SiO2 on Si(001) under 1.5% biaxial tension, Si atom (bonded to 1 H at 1.60 Å and 3 Si at 2.35 to 2.36 Å; bonded to the added H; 8.5 Å into the Si from the interface) at interstitial H (charge +1; 8.2 Å into the Si from the interface) in a stack by HSE06 ΔSCF (remark: atoms' shifts narrowly missed their lab check; one small model of the interface; the frozen core made Si's shifts 12% too large in test molecules) → Si 2p core-level shift relative to the mean binding energy inside defect-free Si 1.11 eV